First-principles data

With DFT (r2SCAN), we obtain for Li2O3Pb (Immm, orthorhombic) a magnetic moment of 0.00 μ_B/atom.
With r²SCAN+rVV10, we obtain for As4GeSe (P3m1, trigonal) a magnetic moment of 0.00 μ_B/atom.
Calculations on LiYCoGa5 (P4/nmm) with DFT (r2SCAN) yield a magnetic moment of 0.00 μ_B/atom.
With DFT-PBE, we obtain for Pt4Al (I4/m) a magnetic moment of 0.00 μ_B/atom.